Computed values

OsPt3Si2 in P-4m2, (210) surface by r²SCAN → work function 5.14 eV
ordered CaGe$_{0.5}$Si$_{0.5}$N$_2$ in I-4, #82 by HSE → volume 12.5 Å^3/atom